First-principles data

| Formula | System | Theory | Remark | Result |
|---|---|---|---|---|
| gaseous RhCl2 | name: rhodium dichloride | ωB97M-V//ωB97X-D3(BJ) | the doublet is spin-contaminated, so the true gap may differ much | electronic energy difference E(doublet) − E(quartet) 0.45 eV |
| gaseous Re(OH)2 | name: dihydroxorhenium | ωB97M-V//ωB97X-D3(BJ) | a ground state's spin is unsure | electronic energy difference E(doublet) − E(quartet) 0.10 eV; electronic energy difference (sextet minus quartet) 0.41 eV |
| gaseous Mo(NMe2)3 | name: tris(dimethylamido)molybdenum | PBE0-D3(BJ)//ωB97X-D3(BJ) | - | electronic energy difference E(doublet) − E(quartet) 0.62 eV |
| gaseous CoH(CO)⁺ | quartet, cation of: carbonylhydridocobalt | B2GP-PLYP-D3(BJ)//ωB97X-D3(BJ) | a ground state's spin is unsure | electronic energy difference E(doublet) − E(quartet) -0.01 eV |
| gaseous MoS2⁻ | quartet, anion of: molybdenum disulfide | r2SCAN-D4//ωB97X-D3(BJ) | the doublet is spin-contaminated, so the true gap may differ much | electronic energy difference E(doublet) − E(quartet) 0.50 eV |
| gaseous Ir(acac)⁻ | quartet, anion of: (acetylacetonato)iridium | PBE0-D3(BJ)//ωB97X-D3(BJ) | a ground state's spin is unsure | electronic energy difference E(doublet) − E(quartet) 0.05 eV |
| gaseous FeI(CO)2 | name: dicarbonyliodoiron | r2SCAN-D4//ωB97X-D3(BJ) | - | electronic energy difference E(doublet) − E(quartet) 0.00 eV |
| gaseous MoCl3(OtBu)⁻ | quartet, anion of: (tert-butoxo)trichloromolybdenum | r2SCAN-D4//ωB97X-D3(BJ) | the doublet is spin-contaminated, so the true gap may differ much | electronic energy difference E(doublet) − E(quartet) 0.48 eV |
| gaseous MoHF3⁻ | quartet, anion of: trifluorohydridomolybdenum | B2GP-PLYP-D3(BJ)//ωB97X-D3(BJ) | - | electronic energy difference E(doublet) − E(quartet) 0.40 eV |
| gaseous ZrCpBr⁻ | quartet, anion of: bromo(cyclopentadienyl)zirconium | r2SCAN-D4//ωB97X-D3(BJ) | the doublet is spin-contaminated, so the true gap may differ much; a ground state's spin is unsure | electronic energy difference E(doublet) − E(quartet) 0.20 eV |
| gaseous CoCl2(PH3) | name: dichloro(phosphine)cobalt | B2GP-PLYP-D3(BJ)//ωB97X-D3(BJ) | the doublet is spin-contaminated, so the true gap may differ much | electronic energy difference E(doublet) − E(quartet) 0.78 eV |
| gaseous MoOBr | name: bromooxomolybdenum | r2SCAN-D4//ωB97X-D3(BJ) | the doublet is spin-contaminated, so the true gap may differ much | electronic energy difference E(doublet) − E(quartet) 0.47 eV |
| gaseous NiFCl⁺ | quartet, cation of: chlorofluoronickel | ωB97M-V//ωB97X-D3(BJ) | the doublet is spin-contaminated, so the true gap may differ much; a ground state's spin is unsure | electronic energy difference E(doublet) − E(quartet) 0.14 eV |
| gaseous VOBr⁻ | quartet, anion of: bromooxovanadium | PBE0-D3(BJ)//ωB97X-D3(BJ) | the doublet is spin-contaminated, so the true gap may differ much | electronic energy difference E(doublet) − E(quartet) 0.60 eV |
| gaseous Mo(CO)2(N2)⁺ | quartet, cation of: dicarbonyl(dinitrogen)molybdenum | PBE0-D3(BJ)//ωB97X-D3(BJ) | a ground state's spin is unsure | electronic energy difference E(doublet) − E(quartet) 0.07 eV |
| gaseous W(CO)2(N2)⁺ | quartet, cation of: dicarbonyl(dinitrogen)tungsten | B2GP-PLYP-D3(BJ)//ωB97X-D3(BJ) | - | electronic energy difference E(doublet) − E(quartet) 0.03 eV |
| gaseous Mo(OH)4⁻ | quartet, anion of: tetrahydroxomolybdenum | ωB97M-V//ωB97X-D3(BJ) | a ground state's spin is unsure | electronic energy difference E(doublet) − E(quartet) 0.09 eV |
| gaseous WSF | name: fluorosulfidotungsten | r2SCAN-D4//ωB97X-D3(BJ) | the doublet is spin-contaminated, so the true gap may differ much | electronic energy difference E(doublet) − E(quartet) 0.38 eV |
| gaseous Mo(iPrCp)H⁺ | quartet, cation of: hydrido(isopropylcyclopentadienyl)molybdenum | PBE0-D3(BJ)//ωB97X-D3(BJ) | a ground state's spin is unsure | electronic energy difference E(doublet) − E(quartet) 0.18 eV |
| gaseous WCp(CO)2 | name: dicarbonyl(cyclopentadienyl)tungsten | PBE0-D3(BJ)//ωB97X-D3(BJ) | a ground state's spin is unsure | electronic energy difference E(doublet) − E(quartet) 0.03 eV |
| gaseous IrMe⁺ | quartet, cation of: methyliridium | ωB97M-V//ωB97X-D3(BJ) | the doublet is spin-contaminated, so the true gap may differ much | electronic energy difference E(doublet) − E(quartet) 0.38 eV |
| gaseous Ru(PhEt)⁻ | quartet, anion of: (ethylbenzene)ruthenium | B2GP-PLYP-D3(BJ)//ωB97X-D3(BJ) | the doublet is spin-contaminated, so the true gap may differ much | electronic energy difference E(doublet) − E(quartet) 0.41 eV |
| gaseous Co(allyl)⁻ | quartet, anion of: (allyl)cobalt | PBE0-D3(BJ)//ωB97X-D3(BJ) | the doublet is spin-contaminated, so the true gap may differ much; a ground state's spin is unsure | electronic energy difference E(doublet) − E(quartet) 0.22 eV |
| gaseous W(PF3)2⁺ | quartet, cation of: bis(trifluorophosphine)tungsten | PBE0-D3(BJ)//ωB97X-D3(BJ) | the doublet is spin-contaminated, so the true gap may differ much; a ground state's spin is unsure | electronic energy difference E(doublet) − E(quartet) 0.63 eV |